DFT results

r2SCAN gives Pb_In (site 1 of 3) in As7GaIn6 (space group I-4m2, No. 119) (on 1 of 12 sublattice sites) a substitution energy E_sub of 1.41 eV.

r²SCAN+rVV10 predicts that Sn_Ga in Co2GaZr5 (space group I4/mcm, No. 140) (on 1 of 4 sublattice sites) has a substitution energy E_sub of -0.08 eV.

MACE-MPA-0 (machine-learned potential) predicts that Va_Si^0 (site 4 of 6) in CSi3Sn (space group Cm, No. 8) (30-site supercell, all Δμ = 0 relative to the elemental phases) has a ΔEf of -0.96 eV.

PBEsol+SOC gives Va_Sn^0 in N4SiSnZn2 (space group I-4, No. 82) (simulation box of 40 atoms) a total spin magnetic moment of the cell of 4 Bohr magnetons, a highest spin magnetic moment among all atomic sites of 0.496 Bohr magnetons and a largest magnitude of the atomic orbital moment μL of 0.002 Bohr magnetons.

HSE06 gives a 2D sheet of CrGaSe3 (space group Cmc21, No. 36) (1-layer) (remark: doubtful: the run may have ended in a false, metastable or unconverged electronic or spin state) an EA of 4.86 eV.

PBEsol gives a FePTi(10-10) slab (space group P-62m, No. 189) (20.4 Å thick) a D(E) averaged from about 0.2 eV below to about 0.2 eV above EF of 0.786 states/eV per atom, an electron spin polarization in an energy window around EF of -4.06 % and a highest spin magnetic moment among all atomic sites of 2.019 Bohr magnetons.

LDA gives As_Se (site 1 of 2) in a sheet of In2SSe2 (on 1 of 8 sublattice sites) a total spin magnetic moment of the cell of 1 Bohr magnetons and a highest spin magnetic moment among all atomic sites of 0.292 Bohr magnetons.

HSE06 predicts that the (10-10) surface of MnPtF6 (space group R-3) (6.0 Å film) (remark: not the ground state) has an EA of 7.61 eV.